Simulation summary

formula  case  functional  remark  Bader charge on the attacked Se atom [e]  QTAIM charge of the leaving Se atom [e]
glassy GeSe2  reaction Se-Se + HBr → Se-Br + H-Se of one molecule with one Se-Se bond, at one 2.36 Å bond picked as typical, with the attacked Se bonded to 1 Ge and 1 Se, and the leaving Se to 1 Se and 1 Ge at an angle of 101° to the bond, before the molecule comes  r2SCAN+rVV10  a learned potential made the glass  -0.23  -0.23